Calculated properties

crystal	space group	system	method	remark	result
amorphous InGaZnO4	-	O atom (bonded to 1 In and 2 Ga at 1.89 to 2.13 Å), defect-free, quenched sample 6	LAK on r²SCAN geometries	such values missed their lab check; a learned potential made the glass	¹⁷O quadrupole coupling constant (C_Q) -3.89 MHz
methylated amorphous SiO<sub>2</sub> with 2.8 × 10¹⁴ Si-CH<sub>3</sub>/cm² and 1.4 × 10¹⁴ OH/cm² (SiOCH model)	-	MoF6 adsorbed, supercell area 1.45 nm², p<sub>gas</sub> = 10 Pa	transition-state theory on rev-vdW-DF2//r²SCAN+rVV10	not checked against measurements; one patch of a glass that a learned potential made; the slab may have a lower form	log10 θ<sub>eq</sub> of the intact molecule at 250 °C, neglecting reactions -8.6
Mo_Nb defect at the (11-20) 180° domain wall in R3c LiNbO<sub>3</sub>	-	Y wall, defect charge +1 e, site (0.5, 0.5, 0.5) of the paraelectric rhombohedral parent cell, A<sub>wall</sub> = 82 Å² per defect	HSE06 on r²SCAN+rVV10 geometries	not checked against measurements	domain-wall motion barrier without the defect, for the same wall area 0.219 eV
gaseous Ti	-	name: titanium atom	ωB97M-V//ωB97X-D3(BJ)	not checked against measurements; a ground state's spin is unsure	EA (adiabatic) 0.06 eV
gas-phase reaction H2O + cyclo[OSiH2OSiH2OSiH2] → HOSiH2OSiH2OSiH2OH	-	second reactant: a molecular model of a siloxane ring of three Si; surface modeled: silica	r²SCAN-D4//ωB97X-D3(BJ)	not checked against measurements	Δ‡H at 298 K (singlet PES, referenced to separated reactants) 94.7 kJ/mol
gas-phase dissociative electron attachment e⁻ + SiMe3(OH) → SiMe2(OH) + CH3⁻	-	-	PBE0-D3(BJ)//ωB97X-D3(BJ)	not checked against measurements	thermodynamic threshold energy at 0 K 3.89 eV
the gas-phase reaction Hf(CH3O)(MeCp)2(CH3) + cyclo[NHSiH2NHSiH2] → Hf(cyclo[NSiH2NHSiH2])(CH3O)(MeCp)2 + CH4	-	second reactant: a molecular model of a silazane ring of two Si; surface modeled: silicon nitride	ωB97M-V//ωB97X-D3(BJ)	-	Eckart tunnelling correction κ for the highest-energy TS at 100 °C 2.3; Eckart tunnelling correction κ for the highest-energy TS at 200 °C 1.7; Eckart tunnelling correction κ for the highest-energy TS at 300 °C 1.4; Eckart tunnelling correction κ for the highest-energy TS at 400 °C 1.3
monoclinic HfO2(010) between W(110) electrodes	-	O atom (bonded to 2 Hf at 2.08 to 2.18 Å and 2 W at 2.18 to 2.22 Å; 1.7 Å into the monoclinic HfO2(010) from the electrode's outer plane) in a stack	r²SCAN ΔSCF	atoms' shifts narrowly missed their lab check; one small model of the interface; the oxide's binding energies are probably too high	O 1s core-level binding energy referenced to E<sub>F</sub> and calibrated against one experimental peak 531.27 eV
H-terminated Si<sub>0.5</sub>Ge<sub>0.5</sub>(100)-(2×1) surface with one H per dimer atom	-	etch step F2(g) → 2 F (together on the site's own Si), with the surface's Ge-Si and Si-H parted (the first reaction of F2 near the Si-Ge dimer bond of (*Ge)2(*GeH)SiH), initial bond lengths at one Ge site: Ge–H 1.54 Å, Ge–Si 2.40, 2.41, 2.44 Å, cell area 1.22 nm²	r²SCAN+rVV10	this method missed its lab check on barriers; another bond may react more easily; no saddle was found; one random arrangement of the alloy	activation barrier relative to the initial state 0.00 eV
InAs (F-43m) with Ge on 3.12% of the In sites (5.6×10²⁰ cm⁻³)	-	periodic array of neutral dopants, at the undoped r2SCAN+rVV10 lattice	DFT-r2SCAN	the same calculation in HSE06 missed its lab check	spin-orbit correction to the optical effective mass m*<sub>opt</sub> in a rigid-band model of the pristine host at equal electron density 0.0 %
Rh–ligand bond breaking in Rh(CH<sub>3</sub>CH(CH<sub>2</sub>)CH<sub>3</sub>)(CO)<sub>2</sub>* to produce Rh(CO)<sub>2</sub>* + CH<sub>3</sub>CH(CH<sub>2</sub>)CH<sub>3</sub>* on the Al/Rh-terminated RhAl(110) slab	-	-	RPBE//rev-vdW-DF2	-	E<sub>TS</sub> − E<sub>IS</sub>, with the adsorbed reactant as initial state 0.71 eV
clean (0001) surface of ruthenium	-	inhibitor layer of hexanethiol (bound by HexSH → C6H13S* + ½ H2), surface cell area 1.57 nm²	r²SCAN+rVV10	this method missed its lab check on layers' densities and losses	areal density at saturation (limit: no sites left, or further molecules bound more than 2.0 eV less strongly than the first) 5.7 molecules per nm²
wurtzite ZnO	P63mc	N on O's site next to a vacancy of Zn, charge 0, spin 1/2, about C1 symmetry, nucleus: Zn with 3 O at 1.96 to 1.99 Å and 1 N at 1.99 Å, 1.99 Å from the atom with the most spin	DFT-HSE06	this charge is never the stable one; the isotropic part lacks core polarization	zinc-67 hyperfine interaction along the principal axis of weakest coupling -9.11 MHz; principal component of A(⁶⁷Zn) with the second-largest absolute value -15.6 MHz; ⁶⁷Zn HFC tensor eigenvalue of greatest magnitude -16.8 MHz
wurtzite GaN co-doped with Zn (16.7% of cation sites) and Ta (8.33% of cation sites)	-	single-domain, fully relaxed Ga<sub>36</sub>Zn<sub>8</sub>Ta<sub>4</sub>N<sub>48</sub> supercell, one special quasi-random structure	DFT-PBEsol	not checked against measurements	e33 piezoelectric coefficient 0.87 C/m²; e31 piezoelectric coefficient -0.37 C/m²; e15 piezoelectric coefficient -0.24 C/m²; substrate-clamped piezoelectric coefficient (e<sub>31</sub>,f) -0.63 C/m²
gaseous PbF3	-	name: lead trifluoride	ωB97M-V//ωB97X-D3(BJ)	-	F 2p character of the orbital vacated on vertical ionization 47 %; Pb 6s character of the orbital vacated on vertical ionization 38 %; Pb 6p character of the orbital vacated on vertical ionization 11 %; RMS radius of the vertically ionized orbital 1.8 Å
HCl(ads) on TaSi<sub>2</sub>(10-12) with Si termination	-	-	r²SCAN+rVV10//rev-vdW-DF2	the same calculation in rev-vdW-DF2 missed its lab check	binding energy to the surface (negative if bound) -0.24 eV
first intermediate in the aqueous cleavage of the Si-O bond of Si(OPO(OH)2)(OSiH3)2-OSiH3 (a cluster model of SiO2) by acid hydrolysis with H3O⁺	-	3 further explicit waters, etchant at 1 mol/L, associative path; at this point: adduct	B3LYP-D4/C-PCM	-	Si(central)–O(leaving) bond length 1.653 Å
gaseous CoF2Cl	-	name: chlorodifluorocobalt	ωB97M-V//ωB97X-D3(BJ)	-	spin degeneracy of the electronic ground state 5
gas-phase dissociative ionization e⁻ + allyl → C2H3 + CH2⁺ + 2 e⁻	-	parent molecule: allyl radical	PBE0-D3(BJ)//ωB97X-D3(BJ)	not checked against measurements	thermodynamic threshold energy at 0 K 15.81 eV
gas-phase dissociative electron attachment e⁻ + SiMe3(iBu) → SiMe3⁻ + iBu	-	-	B2GP-PLYP-D3(BJ)//ωB97X-D3(BJ)	not checked against measurements	thermodynamic threshold energy at 0 K 2.94 eV
electron-attachment-induced ligand dissociation of gaseous AlF<sub>3</sub>(py) into AlF<sub>3</sub>⁻ and py	-	py: pyridine	r²SCAN-D4//ωB97X-D3(BJ)	not checked against measurements	thermodynamic threshold energy at 0 K 0.82 eV
gas-phase dissociation TaCl4(OMe) → TaCl3(OMe) + Cl	-	-	ωB97M-V//ωB97X-D3(BJ)	not checked against measurements	bond cleavage energy at 0 K 3.82 eV
film of HfO<sub>2</sub> on SiO<sub>2</sub>-covered Si(110)	-	Si atom (bonded to 4 O at 1.61 to 1.64 Å; 1.0 Å into the amorphous SiO2 from the SiO2/HfO2 interface nearest the channel's lower face) in a stack	r²SCAN ΔSCF on HSE06 geometries	atoms' shifts narrowly missed their lab check; one small model of the interface; the frozen core made Si's shifts 12% too large in test molecules; includes this model's interface dipole	ΔE<sub>B</sub>(Si 2p) referenced to the average line position inside the silicon 3.25 eV
RhCl on the (111) surface of rhodium precovered with 7.9 oxygen atoms per nm²	-	supercell area of 1.01 nm²	rev-vdW-DF2	the layer rearranges into a higher form than its reference, and a lower one may exist; the search may have missed a lower arrangement of the layer	q<sub>Bader</sub>(ads) 0.13 e; work function shift upon adsorption -0.42 eV; highest adsorbate normal-mode frequency (harmonic approximation) 276 cm-1